Calculated properties

Formula & Case & Method & Remark & Shortest F-Rh distance (adsorbate F, surface Rh) [Å] & Longest rhodium-fluorine bond length in the adsorbate [Å] \\
\hline
RhF6 adsorbed on Al/Rh-terminated RhAl(110) precovered with 15.8 Rh per nm² & 1.01 nm² cell & rev-vdW-DF2 & the surface itself rearranges; the program warned about an electronic state & 2.04 & 2.05 \\